r2SCAN predicts that a neutral Cr vacancy (next to 8 Cr) in VCr5 (Cmmm) (24-atom cell, V-rich) has an energy of formation of 3.72 eV. r2SCAN gives Mg8RuRh3Ir2Au2 (Pm) a D(E) averaged from about 0.4 eV below to about 0.4 eV above EF of 0.490 states/eV per atom and an E_mix (ref. Mg₄Rh₂IrAu and Mg₄Ru₂IrAu, both R3̄m) of 0.324 meV atom⁻¹. WC predicts that a (10-11) film of Cr₆Ta₇ (about 8 Å thick, with Fe for the outermost Cr) has a work function Φ of 3.79 eV. r2SCAN predicts that the neutral In vacancy (site 2 of 2) in In₃Sc₄YN₈ (P2/m, monoclinic) (32-atom cell, from the pure elements) has an energy of formation of 5.66 eV. r2SCAN+SOC gives Au₂RhY (1 0 0) (I4/mmm, tetragonal) (8.0 Å film) a D(E) averaged from about 0.2 eV below to about 0.2 eV above EF of 0.512 states/eV per atom. PBEsol gives a neutral Bi vacancy (site 1 of 2) in La8SiBi5 (I-4) (28-atom cell, from the pure elements) an energy of formation of 3.26 eV. r2SCAN+D3(BJ)-ATM predicts that AlGaSrSe₄ (1 0 0) (P4/nbm, tetragonal) (15.3 Å film) has an electron affinity (EA) of 3.84 eV. LDA predicts that InAgTeSe (I2₁2₁2₁, orthorhombic) has an arithmetic mean of the Voigt and Reuss shear moduli of 13.74 GPa, a Young's modulus (Voigt–Reuss–Hill average) of 38.09 GPa, an E_mix (ref. AgInTe₂ and AgInSe₂, both I4̄2d) of 10.87 meV atom⁻¹, a Poisson's ratio from the Hill-averaged bulk and shear moduli of 0.386, an aggregate compressional wave velocity VP of 3.486 km s⁻¹ and a transverse acoustic velocity vT in polycrystalline form of 1.504 km s⁻¹. SevenNet-l3i5 (machine-learned potential) gives Ga₂AsBi (1 1 0) (I4̄2d, tetragonal) (19.1 Å film) an E_surf of 0.39 J m-2. WC gives SnRu₂Cr (R3̄m, rhombohedral) a maximum local spin moment of 2.304 μ_B. WC gives substitutional Nb on the Te site in double perovskite LaMgNaTeO₆ (1 in 4) (remark: doubtful: the moment doesn't fit the electron count, so bands are partly filled on this k-mesh) a calculated width of the largest electronic gap close to EF of 3.248 eV and a calculated ε(lowest unoccupied) − ε(highest occupied) of 0.000 eV. PBEsol gives substitutional S on the Te site (site 1 of 3) in PdPt₃Te₈ (C2/m, monoclinic) (1 in 24) a D(E) averaged from about 0.4 eV below to about 0.4 eV above EF of 0.404 states/eV per atom.